r2SCAN predicts that the Pd₂Te₃(101̄1) surface in R3̄c, No. 167 (5.8 Å thick) (remark: doubtful: it includes the strain energy of another functional's geometry) has a surface energy of 0.42 J/m².
r²SCAN+D3(BJ)-ATM gives the (100) surface of ScSeS in P21 (7.4 Å film) (remark: doubtful: it includes the strain energy of another functional's geometry) a surface energy of 0.69 J/m².
PBEsol predicts that Cs₂RuF₂I₂Br₂ in Fmmm, No. 69 has a net magnetic moment of 0.22 μB per atom.
SevenNet-0 (machine-learned potential) predicts that lanthanum yttrium oxide (LaYO₃) in P6/mmm, No. 191 has a formation energy of -3.28 eV per atom.
rVV10 gives Se substituting for Te in SnTe2 in C2/m (1 in 16) a density of states within about 0.4 eV of the Fermi level of 0.628 states/eV per atom.
HSE06 gives the BaLa₂SnO₆(001) surface in P2₁/c, No. 14 (17.4 Å thick) a calculated smallest direct gap of 3.869 eV.
optB88-vdW predicts that TaW4Si10 in I4/mmm has a density of states within about 0.4 eV of the Fermi level of 0.179 states/eV per atom.
optPBE-vdW gives ZrTaSi₂C₄ in P1, No. 1 a density of states within about 0.4 eV of the Fermi level of 0.251 states/eV per atom.
HISS+SOC gives an atomically thin sheet of IrPS₃Se in C2/m, No. 12 (1 monolayer) a calculated smallest direct gap of 3.212 eV.
HSE06 gives a neutral In monovacancy (6-fold site) in Pd₂CuIn₄ in R3̄m, No. 166 (28 atoms per supercell, pure elements as reference) (remark: doubtful: it includes the strain energy of another functional's geometry) a formation energy of 1.94 eV.
r2SCAN predicts that the FrK₂NbO₄(100) surface in I4̄2m, No. 121 (6.5 Å thick) has an ionization potential of 5.32 eV.
PBEsol gives the (100) surface of UCoP2 in P4/nmm (7.3 Å film) a surface energy of 1.77 J/m².
HSE06 predicts that YIn₂GaAl₃N₇ in Cm, No. 8 has a volume of 12.8 Å³ per atom.
vdW-DF-cx gives Ga substituting for Fe (next to 8 Fe) in Fe3Al in Fm-3m (16.7% Ga) (remark: doubtful: the cells may differ in a second way, such as a distortion that only some of them made, so their differences needn't come from the stated change) a density of states within about 0.4 eV of the Fermi level of 1.027 states/eV per atom, a spin polarisation near the Fermi level of -48.04 %, a net spin moment of the cell of 9.766 μB and a largest spin moment on one atom of 2.517 μB.
PBEsol gives Mg₄ZrAg₅ in P4/mmm, No. 123 an elastic constant C33 of 86.45 GPa, an elastic constant C44 of 59.00 GPa and a Poisson's ratio (Hill average) of 0.367.
r²SCAN+rVV10 predicts that a substitutional Ag impurity at the Sn site in tetragonal tin monoxide (site fraction 1/16) has a density of states within about 0.4 eV of the Fermi level of 0.095 states/eV per atom.